VFe14Ga (Cmmm); DFT-r2SCAN; mean atomic volume: 11.9 Å^3/atom
Sc<sub>5</sub>PS<sub>4</sub> (Immm, No. 71); DFT-r2SCAN; mean atomic volume: 17.9 Å^3/atom
Ca<sub>6</sub>Si<sub>5</sub>N<sub>2</sub> (Pmmn, No. 59); DFT-r2SCAN; mean atomic volume: 21.0 Å^3/atom
K2BeSnCl6 (R3); r2SCAN+rVV10; mean atomic volume: 30.8 Å^3/atom
Ga<sub>3</sub>Cu<sub>4</sub>Ca<sub>2</sub>Ge (P-4m2, No. 115); DFT-r2SCAN; mean atomic volume: 17.4 Å^3/atom
Ba3In2 (P43212); DFT-r2SCAN; mean atomic volume: 42.2 Å^3/atom
Mn3NbO8 (Cc); r2SCAN+U; mean atomic volume: 11.2 Å^3/atom
NbOF<sub>3</sub> (P-42<sub>1</sub>m, No. 113); r2SCAN+rVV10; mean atomic volume: 13.2 Å^3/atom